First-principles data

crystal & symmetry & theory & remark & highest optical phonon frequency at Γ [cm⁻¹] \\
\hline
GeSbSe & C2/m & PET-MAD-S 1.6+D3(BJ) (machine-learned potential) & without LO-TO splitting & 289 \\
Cu1 Si2 V2 & P4/mbm & SevenNet-0 (machine-learned potential) & without LO-TO splitting & 428 \\